DFT results

formula  symmetry  functional  excess of the least direct gap over the band gap by DD-r2SCANH [eV]
WMo2Se4S2  P3m1  DD-r2SCANH with spin-orbit coupling  0.21
Ruddlesden–Popper KLaTiO4  -  DD-r2SCANH with spin-orbit coupling  0.11
NaAlMo2O8  P-3m1  DD-r2SCANH with spin-orbit coupling  0.09
Zn2(NH2)F3  C2  DD-r2SCANH with spin-orbit coupling  0.00